Computed values

When the reaction Si-H* + Mo(PhEt)2 → Si-Mo(PhEt)(PhEt·H)* (Mo(PhEt)2 = bis(ethylbenzene)molybdenum) on α-cristobalite SiO2(101) slab with 4.9 Si-H terminations per nm² of surface (cell footprint 1.63 nm²) is calculated with r2SCAN+rVV10 (remark: this method missed its lab check on barriers; a lower path may exist; the saddle may be that of another motion), the activation barrier from the adsorbed state is 1.78 eV and the apparent barrier (transition state vs. separated reactants) is 1.20 eV.
When the reaction Mo(NMe2)4 → C8H23MoN4* + H* (by C-H scission; Mo(NMe2)4 = tetrakis(dimethylamido)molybdenum) on disordered RuO2 layer on Ru(0001), with 3.8 OH per nm² (a model of ruthenium's native oxide) (cell footprint 1.57 nm²) is calculated with optB88-vdW//r2SCAN+rVV10 (remark: r2SCAN+rVV10 missed its lab check on barriers; includes a change of the surface's moments; includes a rearrangement of the surface; its electronic state is in doubt; one patch of a glass that a learned potential made), the activation barrier from the adsorbed state is 0.90 eV.
When the reaction MoOF3* + H2 → MoHOF2* + HF on amorphous Al2O3 with 7.2 OH per nm² plus the O-MoOF3* groups left by O-H* + MoOF4 → O-MoOF3* + HF (cell footprint 1.11 nm²) is calculated with HSE06-D3(BJ)//r2SCAN+rVV10 (remark: not checked against measurements; a lower path may exist; one patch of a glass that a learned potential made; the slab has a lower form), the activation barrier from the adsorbed state is 1.32 eV and the apparent barrier (transition state vs. separated reactants) is 1.20 eV.
When the reaction N-H* + Hf(OtBu)4 → N-Hf(OtBu)3* + tBuOH (Hf(OtBu)4 = tetrakis(tert-butoxo)hafnium) on a-Si2N2O (NH2: 1.7 nm⁻², OH: 3.4 nm⁻², NH: 3.4 nm⁻²) (cell footprint 1.18 nm²) is calculated with ωB97M-V//r2SCAN+rVV10 (remark: r2SCAN+rVV10 missed its lab check on barriers; a lower, reacted state exists; crowded by its periodic images; its edge-sharing tetrahedra may be unusually reactive; one patch of a glass that a learned potential made; the slab has a lower form), the activation barrier from the adsorbed state is 0.78 eV.
We ran r2SCAN+rVV10 on the reaction C6H11* + H2O → C6H12O + H* at a full inhibitor layer of 3-hexyne (bound by hexyne + H* → C6H11*; 2.7 per nm²) on a-WO3 with 4.1 OH/nm² (W native oxide model) (cell footprint 1.46 nm²) (remark: this method missed its lab check on layers' densities and losses; an approximate top, which may be no true saddle; one patch of a glass that a learned potential made) and found that its activation barrier from the adsorbed state is 2.30 eV and its apparent barrier (transition state vs. separated reactants) is 1.85 eV.
When the reaction Ge-H* + MoOCl4 → Ge-Cl* + MoHOCl3 on Ge(100)-(2×1) with two H per dimer, one on each dimer atom (cell footprint 1.28 nm²) is calculated with rev-vdW-DF2//r2SCAN+rVV10 (remark: r2SCAN+rVV10 missed its lab check on barriers; an electron probably moves on adsorption), the activation barrier from the adsorbed state is 0.78 eV.
When the reaction C8H17S* + H2O → OctSH + OH* at a full inhibitor layer of 1-octanethiol (bound by OctSH → C8H17S* + ½ H2; 5.7 per nm²) on bare Ru(0001) surface (cell footprint 1.57 nm²) is calculated with optB88-vdW//r2SCAN+rVV10 (remark: r2SCAN+rVV10 missed its lab check on layers' densities and losses), the activation barrier from the adsorbed state is 1.79 eV, the apparent barrier (transition state vs. separated reactants) is 1.54 eV, the final-state energy with products adsorbed, relative to reactants at infinite separation is 1.52 eV, the reaction energy between isolated reactants and isolated products is 2.93 eV, the overall reaction energy, separated reactants to separated products (annealed surface) is 2.61 eV and the E_des of the gaseous product is 1.41 eV.
We ran RPBE//r2SCAN+rVV10 on the reaction C3H8N* + H2 → NMe3 + H* at a full inhibitor layer of trimethylamine (bound by NMe3 → C3H8N* + ½ H2; 3.3 per nm²) on bare Mo(110) surface (cell footprint 1.54 nm²) (remark: r2SCAN+rVV10 missed its lab check on layers' densities and losses; the saddle may be that of another motion) and found that its activation barrier from the adsorbed state is 0.45 eV, its apparent barrier (transition state vs. separated reactants) is 0.47 eV and its maximum activation energy from any minimum along the reaction path is 1.56 eV.
We ran rev-vdW-DF2//r2SCAN+rVV10 on the reaction C7H5O2* + H* → PhCOOH at a full inhibitor layer of benzoic acid (bound by PhCOOH + OH* → C7H5O2* + H2O; 5.0 per nm²) on amorphous HfO2 with 6.7 OH per nm² (1.19 nm² cell) (remark: r2SCAN+rVV10 missed its lab check on layers' densities and losses; one patch of a glass that a learned potential made) and found that its activation energy barrier is 0.78 eV, its heat of reaction at the DFT energy level (ΔE), to adsorbed products is 0.56 eV, its energy change of reaction, with the gaseous product released from the surface is 1.46 eV and its E_des of the gaseous product is 0.89 eV.
We ran rev-vdW-DF2//r2SCAN+rVV10 on the reaction Ru(acac)2(CO)2 → C12H13O6Ru* + H* (by C-H scission, with the H going to the surface's N; Ru(acac)2(CO)2 = bis(acetylacetonato)dicarbonylruthenium) on bare TiN(100) (1.78 nm² cell) (remark: r2SCAN+rVV10 missed its lab check on barriers; the adsorbed molecule has a nearly broken bond) and found that its activation barrier from the adsorbed state is 1.43 eV.
When the reaction N-H* + HfCl4 → N-HfCl3* + HCl on Si(100)-(2×1), with one NH2 and one H on each dimer, and every NH2 on the same side of the row (1.18 nm² cell) is calculated with optB88-vdW//r2SCAN+rVV10 (remark: r2SCAN+rVV10 missed its lab check on barriers), the activation barrier from the adsorbed state is 1.02 eV and the apparent barrier (transition state vs. separated reactants) is -0.74 eV.
We ran rev-vdW-DF2//r2SCAN+rVV10 on the reaction MoCl5 → MoCl4* + Cl* at a full inhibitor layer of pyridine (bound by pyridine → C5H4N* + ½ H2; 5.2 per nm²) on clean c-TaN(100), distorted (cell footprint 1.54 nm²) (remark: not checked against measurements; from a constrained structure, not a true saddle; its electronic state is in doubt; the adsorbed precursor is ionized, so this holds only at about one per cell; the ideal slab's distortion is peculiar to this cell; the reference layer relaxed to a lower form) and found that its activation barrier from the adsorbed state is 1.19 eV.